DFT results

| Formula | Space group | System | Theory | Result |
|---|---|---|---|---|
| AsB | F-43m, No. 216 | in compression along [111], other stresses relaxed | GGA-PBEsol | true compressive stress (at 0.8% compressive strain) 2.70 GPa; true compressive stress (at 2% compressive strain) 6.91 GPa; true compressive stress (at 4% compressive strain) 14.4 GPa; true compressive stress (at 6% compressive strain) 22.3 GPa; true compressive stress (at 8% compressive strain) 30.5 GPa; true compressive stress (at 10% compressive strain) 39.0 GPa |
| zirconium nitride ZrN | Fm-3m, No. 225 | in compression along [110], other stresses relaxed | GGA-PBEsol | true compressive stress (at 12% compressive strain) 57.1 GPa; true compressive stress (at 14% compressive strain) 69.3 GPa; true compressive stress (at 16% compressive strain) 81.8 GPa; true compressive stress (at 18% compressive strain) 93.5 GPa; true compressive stress (at 20% compressive strain) 104.3 GPa |